Fr2PdBr6 [Fm-3m, #225], Pd-site Co (Co_Pd), 1 out of 4
functional: HSE06+SOC
calculated HOMO-LUMO energy gap ΔEHL: 1.104 eV
total spin magnetic moment of the cell: 1.006 Bohr magnetons
maximum on-site orbital magnetic moment (absolute value): 1.087 Bohr magnetons

Mo3Te4 [R-3]
functional: DFT-HSE06
remark: doubtful: the k-points may have missed a band edge, or a crossing of bands
calculated HOMO-LUMO energy gap ΔEHL: 0.102 eV

ScIn6GaN8 [Pm, #6], neutral missing In atom (V_In) (site 5 of 6), 32-atom supercell
functional: DFT-PBEsol
calculated HOMO-LUMO energy gap ΔEHL: 0.000 eV

Cs3As2Cl9 [P-3m1], Ba substituting for Cs (site 2 of 2), 1 in 6
functional: DFT-PBEsol
calculated HOMO-LUMO energy gap ΔEHL: 0.178 eV

cinnabar-type cadmium telluride [P3121, #152], Cd-site Rh (Rh_Cd), 1 out of 12
functional: DFT-PBEsol
calculated HOMO-LUMO energy gap ΔEHL: 0.000 eV

Gd7O12 [R-3, #148]
functional: r²SCAN50
remark: doubtful
calculated HOMO-LUMO energy gap ΔEHL: 4.209 eV

InGa3As2Sb2 [C2], neutral In-on-As antisite, 32-atom cell
functional: DFT-HSE06
calculated HOMO-LUMO energy gap ΔEHL: 0.000 eV

CaPtP [Pmc21, #26], neutral interstitial B atom (B_i), 24-atom supercell
functional: DFT-r2SCAN
calculated HOMO-LUMO energy gap ΔEHL: 0.000 eV

Hf2Zr2SSe7 [P3m1], neutral S vacancy, 48-atom cell
functional: r²SCAN+rVV10
remark: doubtful: the moment doesn't fit the electron count, so bands are partly filled on this k-mesh
calculated HOMO-LUMO energy gap ΔEHL: 0.000 eV

PbSnSTe [P1, #1], Te-site I (I_Te) (next to 2 Pb and 4 Sn), 1 out of 8
functional: DFT-PBEsol
calculated HOMO-LUMO energy gap ΔEHL: 0.000 eV

stannite-type CZTSe
functional: HISS
calculated HOMO-LUMO energy gap ΔEHL: 1.019 eV

BaRhBiO6 [P312], neutral O interstitial, 27-atom cell
functional: DFT-HSE06
calculated HOMO-LUMO energy gap ΔEHL: 1.197 eV
total spin magnetic moment of the cell: 6 Bohr magnetons
largest local magnetic moment (spin contribution): 1.013 Bohr magnetons

α-K3NiO2, neutral missing Ni atom (V_Ni), 24-atom supercell
functional: DFT-PBEsol
calculated HOMO-LUMO energy gap ΔEHL: 0.000 eV

Sr2PtH6 [Cmce, #64], neutral H self-interstitial (H_i), 36-atom supercell
functional: DFT-r2SCAN
calculated HOMO-LUMO energy gap ΔEHL: 0.000 eV

SnF3 [Fm-3m, #225], Sn-site Al (Al_Sn) (site 2 of 2), 1 out of 8
functional: DFT-HSE06
calculated HOMO-LUMO energy gap ΔEHL: 1.240 eV

GaBP2 [P3m1, #156], B-site Si (Si_B) (site 2 of 2), 1 out of 8
functional: vdW-DF-cx
calculated HOMO-LUMO energy gap ΔEHL: 0.000 eV

HfPtSi [Pnma, #62], Hf-site Ag (Ag_Hf), 1 out of 8
functional: optPBE-vdW
calculated HOMO-LUMO energy gap ΔEHL: 0.000 eV

gray selenium, substitutional Ag atom (Ag_Se), dopant: Ag, 5.56%
functional: rev-vdW-DF2
calculated HOMO-LUMO energy gap ΔEHL: 0.000 eV

BeCu2SiSe4 [I-42m, #121], Se-site Sb (Sb_Se), 1 out of 16
functional: DFT-HSE06
calculated HOMO-LUMO energy gap ΔEHL: 0.000 eV

Sn5Ge5Si2 [P3m1, #156], Ge-site C (C_Ge) (site 1 of 5), 1 out of 15
functional: mBEEF
calculated HOMO-LUMO energy gap ΔEHL: 0.000 eV

HgInAsSe [R3m, #160], In-site Ti (Ti_In), 1 out of 7
functional: vdW-DF2
calculated HOMO-LUMO energy gap ΔEHL: 0.000 eV

SrSnGeO5 [C2/c, #15], Ge-site Bi (Bi_Ge), 1 out of 4
functional: sX-LDA
calculated HOMO-LUMO energy gap ΔEHL: 1.179 eV
total spin magnetic moment of the cell: 1 Bohr magnetons
largest local magnetic moment (spin contribution): 0.292 Bohr magnetons

calcium stannate (CaSnO3) [R-3, #148], Ca-site Cu (Cu_Ca), 1 out of 8
functional: DFT-HSE06
calculated HOMO-LUMO energy gap ΔEHL: 2.813 eV
total spin magnetic moment of the cell: 1 Bohr magnetons
largest local magnetic moment (spin contribution): 0.801 Bohr magnetons

lead polonide (PbPo) [Fm-3m, #225], neutral Po-on-Pb antisite defect (Po_Pb), 32-atom supercell
functional: DFT (LDA)
calculated HOMO-LUMO energy gap ΔEHL: 0.000 eV